At the GGA-PBE level, h-boron nitride (remark: doubtful) shows a hole conductivity effective mass (directional harmonic mean) of 0.943 m_0. At the DFT-LDA level, Sr2NiMoSe6 (Fm-3m) (remark: doubtful: it includes the strain energy of another functional's geometry) shows a formation energy of -0.7 eV atom⁻¹.